First-principles data

When the neutral In self-interstitial in La14InAl in P4/mmm, #123 (32 atoms per supercell, pure elements as reference) is calculated with r2SCAN+SOC (remark: doubtful: it includes the strain energy of another functional's geometry), the defect formation energy is -0.41 eV. We ran WC on a (1 1 0)-oriented surface of SrGaTaO5 in C2/c, #15 (10.4-Å-thick slab) and found that its ionization potential is 5.60 eV. When a (0 1 0)-oriented surface of TlFeBr3 in Pnma, #62 (3.8-Å-thick slab) is calculated with PBEsol+SOC, the specific surface energy is 0.04 J/m². We ran LDA on Mn substituting for Al in double perovskite Sr2AlTaO6 in Fm-3m (1 in 4) and found that its calculated maximum bandgap in the neighbourhood of the Fermi energy is 1.427 eV and its calculated energy separation between the highest filled and lowest empty states is 0.000 eV. When Ga2NP in Cm, #8 is calculated with r2SCAN-L, the calculated energy band gap is 0.00 eV. When Al replacing Ge (site 7 of 7) in Pt5Ni3Ge7Si in Pm, #6 (sublattice concentration 1/21) is calculated with BEEF-vdW (remark: doubtful: it includes the strain energy of another functional's geometry), the substitutional energy is -0.79 eV. When Al2SnTe in I-42d, #122 is calculated with HSE06, the shear modulus (VRH average) is 26.43 GPa, the VRH-averaged elastic modulus E is 66.71 GPa, the elastic tensor component C11 is 70.59 GPa, the elastic tensor component C12 is 36.08 GPa, the elastic tensor component C13 is 33.55 GPa and the elastic tensor component C33 is 72.84 GPa. We ran r2SCAN+D3(BJ)+SOC on Hf replacing Ti in TiTa2Nb3C3 in R3, #146 (sublattice concentration 1/4) and found that its D(E) averaged from about 0.4 eV below to about 0.4 eV above E_F is 0.495 states/eV per atom. We ran r²SCAN on In replacing Ge in CuAl2-type FeGe2 (sublattice concentration 1/16) (remark: doubtful) and found that its total magnetic moment per cell is 14.32 μ_B. When a (1 0 0)-oriented surface of K2CdGeO4 in I-4, #82 (11.8-Å-thick slab) is calculated with vdW-DF2, the conduction band minimum below the vacuum level is 4.04 eV. When IrCuO4 in I41md is calculated with PBEsol+DMFT, the maximum dynamically screened moment of a d shell in the paramagnetic state is 0.012 μ_B and the max. instantaneous d moment is 0.448 μ_B. We ran HSE06 on Ir replacing Ga in InGaZnO4 in R3m, #160 (sublattice concentration 1/4) and found that its calculated energy separation between the highest filled and lowest empty states is 1.520 eV and its total magnetic moment per cell is 2 μ_B. When a (1 1 0)-oriented surface of Ir4Ni5 in I4/mmm, #139 (5.5-Å-thick slab) is calculated with vdW-DF2 (remark: doubtful: it includes the strain energy of another functional's geometry), the specific surface energy is 2.12 J/m². When PtN2 in Pa-3 is calculated with GW (G0W0 from r2SCAN), the calculated maximum bandgap in the neighbourhood of the Fermi energy is 2.146 eV and the calculated energy separation between the highest filled and lowest empty states is 2.146 eV. When Sb replacing Se (site 2 of 2) in Cd3S2Se in R3, #146 (sublattice concentration 1/4) is calculated with r²SCAN, the length of lattice vector a is 7.317 Å, the c-axis length is 20.98 Å, the mean dopant-site bond length (CN = 4) is 2.766 Å and the change in average atomic volume is 1.693 %. We ran SOGGA11 on Al substituting for Hg (site 2 of 2) in CdHg3Te4 in P-4m2 (1 in 12) and found that its substitutional energy is -0.08 eV.